When SiMe3Cl adsorbed on bare IrO2(110) (coverage 0.83 per nm², intact) is calculated with r²SCAN+rVV10 (remark: the thin slab distorts; at best metastable, as a reacted form is lower in r2SCAN+rVV10), the shortest bond from adsorbate C to surface Ir is 2.45 Å, the shortest bond from adsorbate Cl to surface Ir is 2.42 Å, the shortest bond from adsorbate H to surface Ir is 1.90 Å, the largest change in Si-Cl bond length on adsorption is 0.075 Å, the largest change in C-H bond length on adsorption is 0.048 Å and the largest change in Si-C bond length on adsorption is -0.020 Å.
When an O atom (bonded to 2 In, 1 Ga and 1 Zn; 3.30 Å from the defect) at interstitial H (charge +1; as a hydroxyl; nearest metals In at 2.7 Å, In at 2.8 Å, In at 3.0 Å, Ga at 3.2 Å and Ga at 3.3 Å) in reduced-density amorphous InGaZnO₄ (ρ = 5.53 g cm⁻³) is calculated with r²SCAN (remark: such values missed their lab check; a learned potential made the glass; includes a lasting rearrangement of the glass; the sign means little, as η is near 1), the quadrupole coupling C_Q of ¹⁷O is -3.31 MHz and the field-gradient asymmetry η is 0.98.
We ran RPBE on a supported Au_2 cluster on Mo(110) with a half-monolayer (2×1) adlayer of O in 3-fold hollows (unreacted with the surface) (remark: the same calculation in r2SCAN+rVV10 missed its lab check) and found that its energy of the heaped or upright form less the flat-lying form is 0.79 eV.
We ran r²SCAN on AlAs (space group F-43m) doped with 6.8×10²⁰ cm⁻³ Te occupying 3.12% of the As sublattice (periodic array of neutral dopants, at the undoped r2SCAN lattice, no spin-orbit coupling) (remark: the same calculation in HSE06 missed its lab check) and found that its calculated change in the band gap on doping (between the host-like band edges) is -0.001 eV.
We ran PBEsol on the band of the antisymmetric Si-N stretch of NH bonded to two Si (one mode per cell) at the reacting site after the step N-H* + SiHCl3 → N-SiHCl2* + HCl on β-Si₃N₄(0001) covered with NH₂ (6.0 nm⁻²) and NH (6.0 nm⁻²) (1.5 nm² cell) (remark: such values missed their lab check in r2SCAN+rVV10; the product may have lower forms) and found that its harmonic wavenumber is 976 cm-1.
We ran r²SCAN+rVV10 on the reaction Zr-O + H2 → Zr-H + H-O of one molecule with one Zr-O bond in Zr₂Al₂O₇ glass (at one 2.16 Å bond picked as typical, with the attacked Zr bonded to 6 O, and the leaving O to 1 Al and 2 Zr at angles of 117° and 125° to the bond) (remark: not checked against measurements; a learned potential made the glass; the search is unsure in glasses with a metal) and found that its energy of the molecule beside the bond before it reacts (relative to the free gas and the empty glass) is 0.85 eV.
We ran r²SCAN on the Si_Ga–Fᵢ center in wurtzite gallium nitride (No. 186) (charge 0, Cs symmetry, local vibrational mode: the 3rd highest of 10 found about its light atoms) (remark: further local modes may be missing; may lie within the host's longitudinal optical band) and found that its isotope shift of the harmonic wavenumber (³⁰Si in place of ²⁸Si at the defect's Si) is -0.9 cm-1.
We ran transition-state theory on ωB97M-V//r²SCAN+rVV10 on the reaction H2O(g) → OH* + H* (dissociative adsorption) at the two atoms of one dimer (bare C and bare C) on otherwise H-terminated diamond(001)-(2×1) surface (1.01 nm² cell) (remark: r2SCAN+rVV10 missed its lab check on barriers) and found that its log10 of the rate of crossing the barrier in s⁻¹ (from the gas at 1 Torr, per free site, 700 °C) is -1.3, its log10 of the rate of crossing the barrier in s⁻¹ (from the gas at 1 Torr, per free site, 900 °C) is -0.6, its log10 of the rate of crossing the barrier in s⁻¹ (from the gas at 1 Torr, per free site, 1100 °C) is -0.1 and its log10 of the rate constant of crossing the barrier in s⁻¹ (from the adsorbed state, 700 °C) is 6.0.
When the product complex of the gas-phase abstraction Ga(CH3)3 + NH2 → Ga(CH2)(CH3)2 + NH3 (doublet) is calculated with ωB97X-D3(BJ), the C-H distance (bond that the reaction breaks) is 3.31 Å, the C-H Mayer bond order (bond that the reaction breaks) is 0.00, the N-H distance (bond that the reaction forms) is 1.01 Å and the N-H Mayer bond order (bond that the reaction forms) is 0.97.
When an O atom (neighbours In at 2.10 Å (which has 4 O), In at 2.11 Å (5 O), In at 2.11 Å (5 O); 2.68 Å from the defect) at an O vacancy holding one H (charge -1; as H on metal; the missing O was bonded to 4 In; nearest metals In at 1.8 Å, In at 2.1 Å, In at 2.5 Å, In at 2.5 Å and Ga at 3.4 Å) in amorphous In-Ga-Zn-O (In:Ga:Zn = 4:1:1) is calculated with r²SCAN ΔSCF (remark: not checked against measurements; a learned potential made the glass; it may ionize in a larger cell; metals trap two of the electrons, and in HSE06 such forms are almost never as stable as charge +1; without the cell's charged background, about 0.2 eV higher per unit of positive charge), the core-level O 1s binding-energy shift (relative to its element's mean in the defect-free film) is -0.38 eV.
We ran r²SCAN on the La_Zr–Vac_O center in HZO (No. 7) (on the O site with 1 Hf + 2 Zr neighbours at a mean 2.11 Å, net spin 0 μB at charge -1 and 1 μB at charge -2) (remark: one charge is never the lowest (negative U); the host also self-traps holes; such values missed their lab check) and found that its emission width at 0 K (hole capture at charge -2) is 0.47 eV.
When Os diffusing interstitially in dimolybdenum carbide (No. 60) (axes a < c < b) is calculated with optB86b-vdW on r²SCAN geometries (remark: not checked against measurements), the migration barrier (along [001]) is 0.53 eV, the migration barrier (in all three dimensions) is 1.44 eV and the solution energy at the highest saddle (against bulk Os) is 6.58 eV.
When vacancy-compensated In-doped Pca2₁ ZrO₂, In on 6.25% of cation sites and vacancies on 1.56% of O sites ((001) film at -2% biaxial strain, one quasi-random Zr30In2O63 cell, uniform polarization reversal with the polar and spacer layers swapping roles) is calculated with LDA (remark: not checked against measurements), the switching barrier is 31.8 meV per formula unit, the energy of the reversed state relative to the start, with the dopants left in place is 15.7 meV per formula unit and the spontaneous polarization (half the charge switched along c) is 56.4 μC/cm².
We ran HSE06 on r²SCAN geometries on an O atom (bonded to 2 In and 1 Ga; 3.25 Å from the defect) at an O vacancy (charge 0; the missing O was bonded to 2 In and 2 Ga; nearest metals Ga at 1.6 Å, In at 2.0 Å, In at 2.2 Å, Ga at 2.2 Å and Zn at 3.5 Å) in amorphous In-Ga-Zn-O (In:Ga:Zn = 2:3:1) (remark: such values missed their lab check; a learned potential made the glass) and found that its quadrupole coupling C_Q of ¹⁷O is 3.62 MHz.
When an O atom (of a hydroxyl; neighbours In at 2.19 Å (which has 5 O), In at 2.28 Å (6 O), In at 2.32 Å (5 O); H at 0.978 Å; 0.98 Å from the defect) at interstitial H (charge -1; as a hydroxyl; nearest metals In at 2.4 Å, In at 2.7 Å, In at 2.7 Å, In at 3.3 Å and In at 3.4 Å) in amorphous In-Zn-O with In:Zn = 2:1 is calculated with HSE06 on r²SCAN geometries (remark: such values missed their lab check; a learned potential made the glass; it may ionize in a larger cell; metals trap two of the electrons, and in HSE06 such forms are almost never as stable as charge +1), the quadrupole coupling C_Q of ¹⁷O is -5.48 MHz and the field-gradient asymmetry η is 0.58.
We ran r²SCAN+rVV10 on the band of the O-H stretch of weakly hydrogen-bonded OH bonded to Al (one mode per cell) at the reacting site after the step O-H* + HfCl4 → O-HfCl3* + HCl on AlN(10-10), with one OH on each top Al and one H on each top N (0.9 nm² cell) (remark: the product may have lower forms) and found that its mean length of the stretching bonds is 0.961 Å, its Cartesian force constant between the bond's two atoms (along the bond) is 50.3 eV/Å² and its hydrogen-bond length from H to O is 2.59 Å.
We ran r²SCAN on the Ruᵢ defect in indium aluminum phosphide (InAlP₂) (No. 115) and found that its distance from the Ru atom to its nearest neighbour, P (charge +2) is 2.54 Å, its distance from the Ru atom to its nearest neighbour, Al (charge +1) is 2.52 Å, its distance from the Ru atom to its nearest neighbour, Al (charge 0) is 2.47 Å, its distance from the Ru atom to its nearest neighbour, P (charge -1) is 2.38 Å and its distance from the Ru atom to its nearest neighbour, P (charge -2) is 2.48 Å.
When the Mg_B–Si_B center in cubic boron nitride (charge 0, atom: Si with 4 N at 1.64 to 1.69 Å, part of the defect) is calculated with r²SCAN, the Bader charge of Si (ground state) is 3.08 e.
When adsorbed N₂O on bare Cu(100) (coverage 0.99 per nm², intact) is calculated with vdW-DF2 (remark: the same calculation in r2SCAN+rVV10 missed its lab check; at best metastable, as a reacted form is lower in r2SCAN+rVV10), the adsorption energy (negative if bound) is 0.01 eV.
When an O atom (bonded to 3 In; 3.75 Å from the defect) at an O vacancy holding one H (charge -1; as H on metal; the missing O was bonded to 2 In and 2 Zn; nearest metals Zn at 1.9 Å, In at 1.9 Å, Zn at 2.4 Å, In at 2.6 Å and Zn at 3.0 Å) in amorphous In-Zn-O with In:Zn = 1:2 is calculated with HSE06 on r²SCAN geometries (remark: such values missed their lab check; a learned potential made the glass; it may ionize in a larger cell; metals trap two of the electrons, and in HSE06 such forms are almost never as stable as charge +1), the quadrupole coupling C_Q of ¹⁷O is 4.32 MHz.
We ran r²SCAN+rVV10//rev-vdW-DF2 on the reaction HfHCp(NH)Cl* → HfCp(NH)Cl* + H* on Hf/N-terminated HfN(100) (remark: this method puts whole depositions too far uphill) and found that its reaction energy (each species adsorbed separately) is 0.45 eV.
We ran rev-vdW-DF2 on CH₂ adsorbed on Rh(111) with an F precoverage of 11.9 nm⁻² (1.01 nm² cell) and found that its shortest bond from adsorbate C to surface Rh is 2.02 Å and its longest C-H bond length within the adsorbate is 1.11 Å.
We ran transition-state theory with Eckart tunneling on r²SCAN-D4//ωB97X-D3(BJ) on the gas-phase formation of Al(CH₃)I₂ and CH₄ from Al(CH₃)₂I and HI by protonolysis (remark: the same calculation in ωB97M-V missed its lab check on rates) and found that its log10 of the rate constant in cm³ molecule⁻¹ s⁻¹ (100 °C, high-pressure limit) is -13.3, its log10 of the rate constant in cm³ molecule⁻¹ s⁻¹ (200 °C, high-pressure limit) is -13.3, its log10 of the rate constant in cm³ molecule⁻¹ s⁻¹ (300 °C, high-pressure limit) is -13.2 and its log10 of the rate constant in cm³ molecule⁻¹ s⁻¹ (400 °C, high-pressure limit) is -13.2.
We ran r²SCAN on an In atom (bonded to 5 O and 1 H; to 6 O without the defect; 1.91 Å from the defect) at an O vacancy holding one H (charge -1; as H on metal; the missing O was bonded to 2 In and 2 Zn; nearest metals Zn at 1.9 Å, In at 2.1 Å, Zn at 2.7 Å, In at 3.0 Å and Ga at 3.2 Å) in amorphous In-Ga-Zn-O (In:Ga:Zn = 1:1:2) (remark: such values missed their lab check, which had only other elements; a learned potential made the glass; metals trap two of the electrons, and in HSE06 such forms are almost never as stable as charge +1) and found that its quadrupole coupling C_Q of ¹¹⁵In is -175 MHz and its field-gradient asymmetry η is 0.41.